[DFT (PBEsol)] Nb11W5 in Pm-3m, neutral Nb vacancy (next to 3 Nb and 5 W), 32-atom cell: D(E) averaged from about 0.4 eV below to about 0.4 eV above E_F = 0.947 states/eV per atom
[HSE06 hybrid DFT] tetragonal In2Ti5Sb in I4/mmm, neutral missing titanium atom (next to 4 Sb and 8 Ti), 32-atom cell: D(E) averaged from about 0.4 eV below to about 0.4 eV above E_F = 0.662 states/eV per atom
[DFT (PBEsol)] tetragonal AgPd2Se4 in I4_1/amd, indium-for-silver substitution, 1 in 4: D(E) averaged from about 0.4 eV below to about 0.4 eV above E_F = 0.512 states/eV per atom
[HSE06 hybrid DFT] Ti2VCN2 in I4/mmm, neutral V vacancy, 30-atom cell: D(E) averaged from about 0.4 eV below to about 0.4 eV above E_F = 0.186 states/eV per atom
[DFT (PBEsol)] tetragonal Co2B in I4/mcm, fluorine-for-boron substitution, 1 in 8: D(E) averaged from about 0.4 eV below to about 0.4 eV above E_F = 1.053 states/eV per atom, DOS spin polarization near E_F = -51.13 %, net spin magnetisation per cell = 16.8 μ_B, largest local magnetic moment (spin contribution) = 1.225 μ_B
[r2SCAN meta-GGA] full-Heusler GaCo2Fe, palladium-for-cobalt substitution, 1 in 16: D(E) averaged from about 0.4 eV below to about 0.4 eV above E_F = 0.379 states/eV per atom, DOS spin polarization near E_F = -7.97 %, net spin magnetisation per cell = 41.59 μ_B, largest local magnetic moment (spin contribution) = 3.016 μ_B
[r2SCAN meta-GGA] Y3Pd2Mg in P4/mmm: D(E) averaged from about 0.4 eV below to about 0.4 eV above E_F = 0.680 states/eV per atom
[DFT (PBEsol)] cubic AgAuMg2 in Fm-3m, cadmium-for-gold substitution, 1 in 16: D(E) averaged from about 0.4 eV below to about 0.4 eV above E_F = 0.281 states/eV per atom